Calculated properties

According to r²SCAN, Mg-site Nb in MgO2Zn in #26 (ordered phase of the alloy) has a distance from the Nb atom to its nearest neighbour, O (charge +2) of 1.92 Å, a displacement of the Nb atom from the lattice site (charge +2) of 0.19 Å, a distance from the Nb atom to its nearest neighbour, O (charge +1) of 1.93 Å and a displacement of the Nb atom from the lattice site (charge +1) of 0.27 Å. At the r²SCAN level, an O atom (bonded to 1 In and 2 Ga at 1.85 to 2.21 Å) in a-InGaO (In:Ga = 1:2) (no defects, quench #8) (remark: such values missed their lab check; a learned potential made the glass) shows a quadrupole coupling C_Q of ¹⁷O of 4.90 MHz and a field-gradient asymmetry η of 0.48. According to r²SCAN, InP (F-43m) with Ti on 3.12% of the In sites (6.1×10²⁰ cm⁻³) (periodic array of neutral dopants, at the undoped r2SCAN+rVV10 lattice, site symmetry -42m, no spin-orbit coupling) (remark: not checked against measurements; another form is close in energy, and other methods may prefer it) has a share of the conduction band edge on Ti of 0.3 % and a spin splitting of the conduction band edge (minority minus majority) of 0.004 eV. At the DD-r2SCAN level, Ge on La's site in hexagonal La2O3 in P-3m1 (net spin 1 μB at charge 0 and 0 μB at charge -1, in a metastable form at charge -1) (remark: one charge is never the lowest (negative U)) shows a transition level above valence band (0/-1) of 3.44 eV and a transition level below conduction band (0/-1) of 2.59 eV. According to rev-vdW-DF2, 4L GaS (AbbA/CaaC/AccA/CaaC) (stacking sequence read from the bottom up, capital letters denote anions) (remark: not checked against measurements) has a spacing between the facing atomic planes of layers 1 and 2 (from the bottom) of 3.123 Å, a spacing between the facing atomic planes of layers 2 and 3 (from the bottom) of 3.155 Å and a spacing between the facing atomic planes of layers 3 and 4 (from the bottom) of 3.161 Å. At the r2SCAN molecular dynamics level, a lattice B atom given an initial recoil energy in BN in #216 (184-atom simulation box at 0 K, 4 bonded N neighbours, impulse along [1 1 0.17] at 28° to the direction towards one of them, B atom 2.5 Å forward along the recoil axis and 0.3 Å off it) shows a greatest kinetic energy of any other atom (after a recoil of 42.8 eV) of 8.2 eV, a greatest kinetic energy of any other atom (after a recoil of 46.9 eV) of 8.7 eV and a greatest kinetic energy of any other atom (after a recoil of 51.4 eV) of 9.7 eV. At the r2SCAN+rVV10 level, a 2-atom Re cluster on the clean TiSi2 (C54) (001) surface (lowest-energy flat-lying configuration) (remark: the thin slab distorts; the surface is metastable, as it has a lower form) shows a shortest Re-Re distance within the cluster of 2.55 Å, a shortest distance to a surface Si atom of 2.30 Å, a net Bader charge on the cluster of -2.52 e, a net Hirshfeld spin moment on the cluster of 0.0 μB and an adhesion energy against the free cluster frozen in this shape (positive if bound) of 10.11 eV. At the HSE level, a defect pair of Mg-site Na and Mg-site Ga in MgO in #225 (charge -1, spin 1/2, about C2v symmetry, nucleus: O with 4 Mg at 2.02 to 2.12 Å, 1 Ga at 2.09 Å and 1 Na at 2.23 Å, 2.09 Å from the atom with the most spin, mean of 2 alike) (remark: this charge is never the stable one) shows an isotropic ¹⁷O hyperfine coupling a of -114 MHz, an axial ¹⁷O hyperfine coupling b (A∥ = a + 2b) of -10.9 MHz, a quadrupole coupling eQVzz/h of ¹⁷O of -2.31 MHz, a field-gradient asymmetry η of 0.87, a net spin on the atom (in its Voronoi cell) of 0.073 electrons and a net s spin on the atom (in its PAW sphere) of 0.012 electrons. According to HSE06 on r2SCAN geometries, a Ga atom (bonded to 5 O at 1.90 to 1.99 Å) in non-crystalline In–Ga–Zn oxide with [In]:[Ga]:[Zn] = 3:2:1 (no defects, quench #8) (remark: such values missed their lab check; a learned potential made the glass) has a quadrupole coupling C_Q of ⁷¹Ga of 21.0 MHz. At the r²SCAN level, a Ga atom (bonded to 4 O; 3.34 Å from the defect) at an O vacancy with one H 2.6 Å away (charge -1; as H on metal; the missing O was bonded to 1 In and 2 Ga; the metals nearest to the vacant site are Ga at 1.4 Å, In at 1.9 Å, Ga at 2.1 Å, Zn at 3.1 Å and Ga at 3.4 Å) in non-crystalline In–Ga–Zn oxide with [In]:[Ga]:[Zn] = 1:4:1 (remark: not checked against measurements; a learned potential made the glass; metals trap two of the electrons, and in HSE06 such forms are almost never as stable as charge +1; without the cell's charged background, about 0.2 eV higher per unit of positive charge; with the core hole its sign may differ) shows an initial-state Ga 1s binding-energy shift (relative to its element's mean in the defect-free film) of -0.16 eV and an initial-state Ga 1s binding-energy shift (relative to the same atom without the defect) of -0.08 eV. According to optB86b-vdW on r2SCAN geometries, vacancy-mediated Ir diffusion in CTa2 in #164 (Ta-site substitutional–vacancy pair, vacancy also on the Ta site) (remark: the same calculation in r2SCAN missed its lab check) has an activation energy of diffusion at a fixed vacancy concentration of 1.92 eV. At the LAK on r2SCAN geometries level, an O atom (bonded to 1 In and 2 Zn; to 2 In and 2 Zn without the defect; 3.00 Å from the defect) at an O vacancy holding one H (charge +1; as H on metal; the missing O was bonded to 1 Ga and 3 Zn; nearest metals Zn at 1.8 Å, Zn at 2.0 Å, Zn at 2.3 Å, Ga at 2.9 Å and Zn at 3.4 Å) in non-crystalline In–Ga–Zn oxide with [In]:[Ga]:[Zn] = 2:1:3 (remark: such values missed their lab check; a learned potential made the glass) shows a quadrupole coupling C_Q of ¹⁷O of 2.53 MHz. At the rev-vdW-DF2 level, Mo(CH2CHCH2)4 on the (110) surface of molybdenum precovered with 9.1 oxygen atoms per nm² (1.75 nm² of surface per periodic cell) shows a shortest bond from adsorbate C to surface Mo of 2.29 Å, a longest Mo-C bond length within the adsorbate of 2.58 Å and a longest C-C bond length within the adsorbate of 1.49 Å. At the r2SCAN+rVV10 level, the reaction Si-O + H2S → Si-SH + H-O of one molecule with one Si-O bond in Si40O40N18C10H14 model of amorphous SiOCN with 11 at.% hydrogen (local environment of one bond selected as typical: 1.62 Å long, 3 O and 1 N on the attacked Si, 2 Si on the outgoing O, whose other bond lies at 120° to it, in the pre-reaction complex) (remark: the glass is a bond-switching model) shows a distance from the attacked Si to the leaving O of 1.62 Å, a distance from the attacked Si to the molecule's S of 4.47 Å, a distance from the molecule's S to the transferred H of 1.35 Å and a distance from the leaving O to the transferred H of 3.92 Å. According to r2SCAN with a full core hole, an O atom (neighbours Ga at 1.90 Å (which has 5 O), Zn at 1.99 Å (4 O), Zn at 2.01 Å (4 O), Zn at 2.03 Å (4 O)) in a-GaZnO (Ga:Zn = 2:1) (sample 6, generated by quenching, no defect introduced, smeared by 1 eV, energy axis anchored to the peak position measured for ZnO) (remark: not checked against measurements; a learned potential made the glass) has a peak cross-section of the O K-edge absorption (1st of 3 peaks) of 1.24 Mb, a peak cross-section of the O K-edge absorption (2nd of 3 peaks) of 0.67 Mb and a peak cross-section of the O K-edge absorption (3rd of 3 peaks) of 0.59 Mb. According to HSE, a regular Si-Si bond near the SiO2/relaxed Si0.25Ge0.75(001) interface (0.7 Å into the Si0.25Ge0.75 from interface 2, total charge 0, reaction: Si-Si + H2O → Si-OH + H-Si) (remark: one path at one site in one model; the bonds that change differ from those named; the reactants have a lower arrangement; not checked against measurements) has an energy of the initial state relative to the neutral site alone and H2O in the gas of 0.23 eV. At the PBEsol on HSE06 geometries level, Hf-site W in HfO4Zr in #7 (ferroelectric orthorhombic phase with alternating (001) planes of Hf and Zr, q = +1, S = 1/2, near-C1 symmetry) shows a net spin on all the Hf atoms of 0.01 electrons, a net spin on all the O atoms of 0.25 electrons, a net spin on all the W atoms of 0.68 electrons and a net spin on all the Zr atoms of 0.06 electrons. At the ωB97M-V/SMD//B3LYP-D4 level, Ge–Ge bond scission in Ge(OH)3-GeH3 (Ge cluster model) by aqueous HF2⁻ in the presence of NH4⁺ (1 M pre-complexed etchant, +3 explicit H2O, associative route) (remark: this method missed its lab check; the change with temperature is unreliable; ωB97M-V's barriers for Ge and SiGe are far above those from measured etch rates) shows a Gibbs energy barrier at 80 °C (largest rise from the reactants or any minimum reached first) of 158.8 kJ/mol and a log10 of the Eyring rate per bond in s⁻¹ (80 °C, 1 mol/L of preassociated etchant) of -10.6. According to r2SCAN on HSE06 geometries, Ti-site Rh in antiferrodistortive O3SrTi (charge 0, spin 1/2, about C1 symmetry, nucleus: O with 2 Ti at 1.93 to 1.98 Å and 2 Sr at 2.64 to 2.68 Å, 4.26 Å from the atom with the most spin) (remark: some of the distortion may be the host's own; in a test radical the isotropic part was over 25% off the all-electron value) has an isotropic ¹⁷O hyperfine coupling a of -1.80 MHz and an axial ¹⁷O hyperfine coupling b (A∥ = a + 2b) of -1.56 MHz. At the PBEsol ΔSCF on r2SCAN+rVV10 geometries level, a surface O atom (bonded to H and Ga; accepting an H bond from O, donating an H bond to Cl; 0.1 Å below the adsorbate-free surface's top heavy atom) beside the adsorbed product of the step O-H* + Si2Cl6 → O-Si(SiCl3)Cl2* + HCl (SiCl3 = trichlorosilyl) on GaN(0001) with three OH and one H2O per four outermost Ga atoms, one on each (adsorption density 0.95 nm⁻²) (remark: its lab check passed, but had no case like this; the slab has an unscreened polarization field; the surface is metastable, as it has a lower form; the slab's own field lowers the top's lines by roughly 0.2 eV against the substrate's; the product may have lower forms) shows a core-level O 1s binding energy (from the vacuum level of the adsorbate-free surface, calibrated to one measured line) of 536.21 eV. According to r2SCAN on HSE06 geometries, a defect pair of Hf-site W and Hf-site Sn in monoclinic HfO2 in #14 (charge +1, spin 1/2, about C1 symmetry, nucleus: Hf with 7 O at 2.04 to 2.29 Å, 3.42 Å from the atom with the most spin) (remark: hardly checked against measurements for such a metal; the isotropic part lacks core polarization) has an isotropic ¹⁷⁷Hf hyperfine coupling a of 5.14 MHz and an axial ¹⁷⁷Hf hyperfine coupling b (A∥ = a + 2b) of 0.54 MHz. At the r2SCAN with half a core hole level, an O atom (of a hydroxyl; neighbours Zn at 1.98 Å (which has 4 O), Zn at 2.12 Å (5 O), In at 2.21 Å (6 O); H at 1.026 Å; 1.03 Å from the defect) at interstitial H (charge +1; as a hydroxyl; nearest metals Zn at 2.5 Å, Zn at 2.5 Å, In at 2.7 Å, In at 2.7 Å and In at 2.8 Å) in a-InZnO (In:Zn = 5:1) (1 eV broadening, energies calibrated against the measured ZnO peak) (remark: such values missed their lab check; a learned potential made the glass) shows an onset of the O K-edge absorption (where the cross-section reaches 0.25 Mb) of 533.34 eV, a centroid of the O K-edge absorption (over 528 to 548 eV) of 540.14 eV, a peak energy of the O K-edge absorption (1st of 3 peaks) of 536.3 eV, a peak energy of the O K-edge absorption (2nd of 3 peaks) of 538.1 eV and a peak energy of the O K-edge absorption (3rd of 3 peaks) of 541.7 eV. According to r2SCAN ΔSCF on r2SCAN+rVV10 geometries, an O atom (in C2H7O3Sn; bonded to C and Sn, and to In of the surface) of the adsorbed product of the step O-Sn(OMe)3* + H2O → O-Sn(OH)(OMe)2* + MeOH (earlier: Sn(OMe)4 monomer binds at O-H and loses OMe as MeOH) on a-InGaZnO4 (6.9 OH/nm²) (adsorption density 0.86 nm⁻²) (remark: its lab check passed, but had no case like this; one small patch, and a learned potential made the glass; the surface is metastable, as it has a lower form; the product may have lower forms) has a core-level O 1s binding energy (from the vacuum level of the adsorbate-free surface, calibrated to one measured line) of 536.57 eV, a core-level O 1s binding-energy shift (relative to the substrate's own line) of 2.02 eV, an initial-state part of the O 1s shift (relative to the substrate's own line) of 1.10 eV and a final-state (screening) part of the O 1s shift (relative to the substrate's own line) of 0.92 eV. According to G0W0@ωB97X-D3(BJ)//ωB97X-D3(BJ), gaseous In(CH2tBu)Cl2 (name: dichloro(neopentyl)indium) has a binding energy of occupied level 1 (counted from the highest, with levels of like energy grouped) of 10.2 eV. At the HSE level, As on Ga's site next to Ga on As's site in zinc-blende GaAs in F-43m (charge -1, spin 1/2, about C3v symmetry, nucleus: As with 4 Ga at 2.45 to 2.46 Å, 3.93 Å from the atom with the most spin, mean of 6 alike) (remark: this charge is never the stable one; the isotropic part lacks core polarization; in a test radical the isotropic part was over 25% off the all-electron value) shows a principal ⁷⁵As hyperfine value (smallest in size) of 63.1 MHz, a principal ⁷⁵As hyperfine value (middle in size) of 65.0 MHz and a principal ⁷⁵As hyperfine value (largest in size) of 74.5 MHz. At the G0W0@r2SCAN + r2SCAN relaxation energies level, Ta-site Pd in B-O5Ta2 in #15 (remark: less sure for a partly filled d or f shell; the host's gap is unsure; not converged with the cell's size; not checked against measurements) shows a transition level above valence band (0/-1) of 1.02 eV and a transition level above valence band (-1/-2) of 2.68 eV. According to HSE, interstitial H near the interface of pseudomorphic Si on Si0.75Ge0.25(001) (d = 4.1 Å into Si from interface 1, 2-fold Si coordination for q = +1, 1-fold for q = -1) (remark: one site in one model) has a net spin moment (charge state -1) of 0.00 μB, a length of the H atom's shortest bond, to Si (charge state -1) of 1.702 Å and an intrinsic atomic orbital (IAO) charge of the H atom (charge state -1) of -0.24 e. At the DD-RSH-CAM level, an interstitial B atom in 3C-GaP shows a distance from the B atom to its nearest neighbour, P (charge +3) of 1.93 Å, a distance from the B atom to its nearest neighbour, P (charge +1) of 1.86 Å and a distance from the B atom to its nearest neighbour, P (charge -1) of 1.90 Å. According to transition-state theory on r2SCAN+rVV10, the reaction GaCH3(g) + H* → GaH(CH3)* (insertion in a surface bond) at a surface N atom on hydrogen-terminated AlN(000-1) surface (θ_H = 0.75 ML, cell area 1.00 nm²) (remark: not checked against measurements) has a log10 of the rate of crossing the barrier in s⁻¹ (from the gas at 1 Torr, per free site, 1100 °C) of 3.4, a log10 of the rate of crossing the barrier in s⁻¹ (from the gas at 1 Torr, per free site, 1350 °C) of 3.3, a log10 of the rate of crossing the barrier in s⁻¹ (from the gas at 1 Torr, per free site, 1600 °C) of 3.3, a log10 of the rate constant of crossing the barrier in s⁻¹ (from the adsorbed state, 1100 °C) of 9.6, a log10 of the rate constant of crossing the barrier in s⁻¹ (from the adsorbed state, 1350 °C) of 10.2 and a log10 of the rate constant of crossing the barrier in s⁻¹ (from the adsorbed state, 1600 °C) of 10.6. According to ωB97M-V/SMD//B3LYP-D4, the second transition state in the aqueous oxidation of the Ga-P bond of Ga(OH)2(H2O)-PH2 (a cluster model of GaP) by H2O2 (4 further explicit waters, etchant at 1 mol/L, multistep oxidation; at this point: 2 H transfers) has a Ga-P Wiberg bond order (bond to the leaving group) of 0.77, an intrinsic atomic orbital charge on the central Ga of 1.15 e and an intrinsic atomic orbital charge on the leaving P of 0.04 e. At the HSE06 on r2SCAN geometries level, an O atom (bonded to 2 In and 2 Zn; 3.91 Å from the defect) at an O vacancy (charge +2; the missing O was bonded to 4 Zn; nearest metals Zn at 2.0 Å, Zn at 2.1 Å, Zn at 2.3 Å, Zn at 2.5 Å and Zn at 3.3 Å) in amorphous In-Zn oxide (In:Zn = 1:5) (remark: such values missed their lab check; a learned potential made the glass; includes a lasting rearrangement of the glass) shows a quadrupole coupling C_Q of ¹⁷O of 2.76 MHz. According to rev-vdW-DF2, the reaction CF3C(O)CCOH* → CF3C(O)CCO* + H* on Rh(100) (remark: not checked against measurements) has a reaction energy (each species adsorbed separately) of 0.10 eV.